Calculated properties

a-InGaZnO4, In atom (neighbours O at 2.06, 2.07, 2.12, 2.17, 2.34 and 2.55 Å; nearest metal Ga at 2.89 Å; 3.3 Å from the defect) at interstitial H (charge 0; as H on metal; nearest metals Zn at 1.8 Å, Zn at 2.3 Å, In at 3.2 Å, Ga at 3.2 Å and In at 3.3 Å) by LAK on r2SCAN geometries (remark: a learned potential made the glass; the structure isn't a minimum in HSE06; this form is never the stable one in HSE06) -> s-orbital spin population in the atom's PAW sphere -0.001 electrons, l = 1 projected spin population in the atom's PAW augmentation sphere -0.001 electrons, atomic d spin population ρd within the PAW radius 0.000 electrons
adsorption system of BF3 on hydroxylated ZrO2(-111) (monoclinic phase), 4.5 bridging OH nm^-2, adsorbed as the whole molecule, 0.75 per square nanometre by r2SCAN+rVV10 (remark: a bond of the surface opens) -> adsorbate net charge from Bader analysis -0.06 e, VL shift upon adsorption 0.32 eV
single V atom on freestanding 1H-phase WSe2 monolayer with two Se vacancies on opposite faces at nearest sites, at its adsorption site by r2SCAN+rVV10 -> Bader charge on the V atom 0.82 e, Hirshfeld spin population of V, N↑ − N↓ 1.28 Bohr magnetons, total spin magnetic moment 1 Bohr magnetons, shortest V-W distance 2.52 Å
Si(100)-2×1 surface saturated with H–Si–Si–OH dimers, all oriented the same way within a row, surface O atom (bonded to H and Si, and to Zr of the adsorbate; donating an H bond to N; level with the adsorbate-free surface's top heavy atom) beside intact adsorbed Zr(NMe2)4, adsorbed at an areal density of 0.85/nm² by r2SCAN ΔSCF on r2SCAN+rVV10 geometries (remark: its lab check passed, but had no case like this; at best metastable, as a reacted form is lower) -> EB(O 1s) (adsorbate-free surface E_vac = 0, calibrated to one experimental line) 536.43 eV
non-crystalline Si3N4 with 4.3 surface NH2 and 4.3 surface NH per square nanometer, reaction [C5H7O2]* + Mo(CO)6 → [C5H7O2]Mo(CO)5* + CO at a full inhibitor layer of acetylacetone (enol) (bound by Hacac + NH2* → C5H7O2* + NH3; 3.4 per nm²), less one molecule per cell,, surface cell area 1.16 nm² by optB88-vdW//r2SCAN+rVV10 (remark: not checked against measurements; an unconfirmed saddle; its edge-sharing tetrahedra may be unusually reactive; one patch of a glass that a learned potential made; the slab has a lower form) -> energy of the transition state with respect to the separated reactants 0.35 eV, surface reaction barrier starting from the adsorbed state 1.24 eV
gas-phase dissociation GeH3Et → GeH3 + C2H5 by PBE0-D3(BJ)//ωB97X-D3(BJ) (remark: not checked against measurements) -> D_0 3.05 eV
atomic H adsorbed on amorphous Si2N2O with 1.7 NH2, 3.4 OH and 3.4 NH per nm², areal density of adsorbates: 0.85 nm⁻² by ωB97M-V//r2SCAN+rVV10 (remark: not checked against measurements; one small patch, and a learned potential made the glass; the surface is metastable, as it has a lower form) -> energy of adsorption, negative when adsorption is favorable 0.01 eV, E(adsorbate/surface) − E(surface) − ½E(H2) 2.36 eV
wurtzite GaN (P63mc), vacancy of Ga next to interstitial F, charge +1, spin 3/2, about C3v symmetry, nucleus: Ga with 4 N at 1.94 to 1.96 Å, 4.71 Å from the atom with the most spin, mean of 6 alike by DD-PBE0 on HSE06 geometries (remark: a state with opposed spins is lower; the ground state is unsure) -> nuclear quadrupole coupling constant (NQCC) of gallium-69 2.35 MHz, atomic spin population (Voronoi partitioning) 0.003 electrons